[DFT (r2SCAN)] ω-niobium (remark: without LO-TO splitting): ω_max(Γ) = 198 1/cm